Task: estimate the PBEsol result for CoPd2Te2 (Ibam).
Answer: ρph(300 K) along the highest-conductivity axis, with SOC 16.96 μΩ·cm, electrical resistivity anisotropy ratio (max/min) including spin-orbit coupling 1.45, phonon contribution to the resistivity at 77 K (Ziman formula, spin-orbit effects included) 3.90 μΩ·cm, phonon-limited TCR at room temperature with SOC 0.354 % per K, Drude scattering time τ at room temperature (with SOC) 24.2 fs and PBEsol+SOC intraband plasma frequency 3.08 eV

Task: estimate the PBEsol result for ScHfN2 (R-3m).
Answer: ρph(300 K) along the highest-conductivity axis, with SOC 10.03 μΩ·cm, electrical resistivity anisotropy ratio (max/min) including spin-orbit coupling 1.02, phonon contribution to the resistivity at 77 K (Ziman formula, spin-orbit effects included) 0.66 μΩ·cm, phonon-limited TCR at room temperature with SOC 0.482 % per K, Drude scattering time τ at room temperature (with SOC) 10.6 fs and PBEsol+SOC intraband plasma frequency 6.75 eV